{"compound": "CaTlSbBr₂Cl₄", "space_group": "C2", "method": "HSE06", "calculated lowest direct bandgap [eV]": 3.895}
{"compound": "TaNb₃Mo₂C₃", "space_group": "P3m1", "method": "r²SCAN+rVV10+SOC", "density of states within about 0.2 eV of the Fermi energy [states/eV per atom]": 0.370}
{"compound": "NaGeSb", "space_group": "P6₃mc", "system": "-1% biaxial strain in the (0001) plane", "method": "HSEsol+SOC", "calculated band-gap energy [eV]": 0.47}
{"compound": "In₂PbGeTe₂", "space_group": "Cm", "system": "+1% biaxial strain in the (001) plane", "method": "LDA", "E_strain [meV per atom]": 1.593, "mean in-plane stress (negative in compression) [GPa]": 0.717}
{"compound": "eta-Ti₃N₂", "system": "at 10 GPa", "method": "r2SCAN", "unit-cell parameter a [angstrom]": 2.954, "lattice parameter c [angstrom]": 21.22, "density [g/cm^3]": 5.330, "⟨d_NN⟩ [angstrom]": 2.069, "smallest first-neighbour distance of nitrogen [angstrom]": 2.061, "largest N–ligand distance in the first coordination shell [angstrom]": 2.099}
{"compound": "In₃BN₄", "space_group": "P4̄3m", "method": "SevenNet-0 (machine-learned potential)", "lowest optical phonon frequency at Γ (imaginary shown as negative) [cm⁻¹]": 107.0}
{"compound": "AgSb₃", "space_group": "P4/mmm", "method": "PBEsol+D3(BJ)", "density of states within about 0.2 eV of the Fermi energy [states/eV per atom]": 0.470, "average Fermi velocity [10⁵ m/s]": 9.440}
{"compound": "RhNi2AgAl4", "space_group": "P4/mmm", "method": "PBEsol", "remark": "without LO-TO splitting", "ω_max(Γ) [cm⁻¹]": 341}
{"compound": "GeSi₁₀C", "space_group": "P3m1", "system": "+1.5% biaxial strain in the (11-20) plane", "method": "PBEsol", "remark": "doubtful: differences from other cells or methods may come from unequal k-meshes, smearings or other settings; without LO-TO splitting", "ω_max(Γ) [cm⁻¹]": 707}
{"compound": "YZr₂N₃", "space_group": "P3̄m1", "method": "rev-vdW-DF2", "average volume per atom [Å³/atom]": 12.7}
{"compound": "Cd2TeO", "space_group": "P-4m2", "method": "PBEsol", "calculated band-gap energy [eV]": 0.00}
{"compound": "CuAg2C3N3S3", "space_group": "Cm", "method": "HSE12s", "calculated lowest direct bandgap [eV]": 3.727}